{"compound": "W in place of one Si atom in the top plane of the Si/Ti-terminated C54-TiSi2(131) surface", "system": "axes a < b < c", "method": "r2SCAN+rVV10 on rescaled rev-vdW-DF2 geometries", "remark": "the same calculation in rev-vdW-DF2 missed its lab check on pure metals", "E_f(W_Si) with respect to solid W and Si [eV]": 2.39, "segregation energy ΔE_seg referenced to a like site 4.6 Å beneath the surface (negative values favour this site) [eV]": 0.29}
{"compound": "Si-terminated hexagonal MoSi₂(10-11) with one Mo atom 1.2 Å below the surface replaced by Zr", "method": "BEEF-vdW on rescaled rev-vdW-DF2 geometries", "remark": "the same calculation in rev-vdW-DF2 missed its lab check on pure metals", "E_f(Zr_Mo) with respect to solid Zr and Mo [eV]": -0.37, "segregation energy ΔE_seg referenced to a like site 4.6 Å beneath the surface (negative values favour this site) [eV]": -0.63}